rev-vdW-DF2 gives AlBrI$_3$ adsorbed on Al-terminated γ-TiAl(110) a longest Al-I bond length in the adsorbate of 2.99 Å.